Computed values

With PBE+D3(BJ), we obtain for an isolated sheet of rhombohedral tungsten disulfide (layer number N = 1) an electron affinity χ of 3.73 eV.